First-principles data

| compound | system | functional | remark | result |
|---|---|---|---|---|
| t-HfO2 (110) slab in vacuum (P42/nmc, 6 cation layers) | indexed on a 3.6 × 3.6 × 5.2 Å cell, with 4 H2O taken up on each face per 26 Å² cell | HSE06 on r2SCAN+rVV10 geometries | not checked against measurements | total energy referenced to the bulk monoclinic (P21/c) crystal and isolated H2O molecules at T = 0 K -63.2 meV per cation; ΔE_bulk of the parent phase relative to the m-phase (P21/c) 154.7 meV per cation |
| Si | Sn-vacancy complex, charge 0, spin 1, about D3d symmetry, nucleus: Si with 3 Si at 2.35 to 2.40 Å and 1 Sn at 2.86 Å, with the most spin, mean of 6 alike | r2SCAN on HSE06 geometries | the ground state is unsure | net spin within the atom's Voronoi cell 0.184 electrons |